Simulation summary

Q: What does r²SCAN give for the O-decorated Σ9 (114)[1-10] symmetric tilt grain boundary in fcc Cu (interstitial site, solute coverage 0.92 atoms/nm²) (remark: a lower structure may exist)?
A: The smallest distance between an oxygen atom and any copper atom is 2.00 Å, the Bader charge on the oxygen solute is -1.14 e and the grain boundary expansion relative to the clean boundary, measured along the boundary normal is 0.09 Å.